formula & symmetry & case & theory & remark & maximum change in position of a host atom [angstrom] \\
\hline
CsAgO & I4/mmm & neutral point defect Cu$_{\mathrm{i}}$, supercell of 36 atoms & r2SCAN meta-GGA & - & 2.615 \\
Ga$_{4}$Al$_{2}$BP$_{7}$ & R3m & neutral point defect B$_{\mathrm{P}}$ (site 1 of 7), supercell of 56 atoms & r2SCAN meta-GGA & - & 0.207 \\
Si$_{6}$CGe$_{5}$ & Pm & neutral point defect C$_{\mathrm{i}}$, supercell of 24 atoms & r2SCAN meta-GGA & - & 0.665 \\
SnGeSi$_{12}$ & R3m & neutral point defect O$_{\mathrm{i}}$, supercell of 56 atoms & r2SCAN meta-GGA & - & 0.375 \\
Ba3Ti2InO9 & P-3m1 & neutral Ba interstitial, 30-atom cell & r2SCAN meta-GGA & - & 0.806 \\
BeZnSe$_{2}$ & Cm & neutral point defect Cu$_{\mathrm{i}}$, supercell of 32 atoms & r2SCAN meta-GGA & - & 0.224 \\
LuF$_{3}$ & Pm$\bar{3}$m & neutral point defect Lu$_{\mathrm{i}}$, supercell of 32 atoms & HSE06 hybrid DFT & - & 1.490 \\
Y6ZrO12 & R-3 & neutral O interstitial, 38-atom cell & r2SCAN meta-GGA & - & 0.282 \\
Y$_{2}$Au$_{2}$Sn & P4$_{2}$/mnm & neutral point defect Au$_{\mathrm{i}}$, supercell of 40 atoms & r2SCAN meta-GGA & - & 0.635 \\
MgZrSi$_{2}$O$_{7}$ & C2 & neutral point defect V$_{\mathrm{O}}$ (site 2 of 4), supercell of 33 atoms & r2SCAN meta-GGA & - & 0.809 \\
ScPtGa & P$\bar{6}$m2 & neutral point defect B$_{\mathrm{i}}$, supercell of 36 atoms & r2SCAN meta-GGA & doubtful: the cells may differ in a second way, such as a distortion that only some of them made, so their differences needn't come from the stated change & 0.332 \\
MnRh5Se8 & I-4m2 & neutral H interstitial, 28-atom cell & GGA-PBEsol & - & 0.178 \\
Ag$_{4}$SnBi & F$\bar{4}$3m & neutral point defect H$_{\mathrm{i}}$, supercell of 24 atoms & r2SCAN meta-GGA & - & 0.284 \\
Hf$_{3}$ZrO$_{8}$ & Amm2 & neutral point defect V$_{\mathrm{O}}$ (site 5 of 6), supercell of 24 atoms & HSE06 hybrid DFT & - & 0.075 \\
ScInGaN3 & C2 & neutral O interstitial, 36-atom cell & r2SCAN meta-GGA & - & 0.475 \\
MgZn$_{2}$O$_{3}$ & I$\bar{4}$m2 & neutral point defect H$_{\mathrm{i}}$, supercell of 30 atoms & r2SCAN meta-GGA & - & 0.624 \\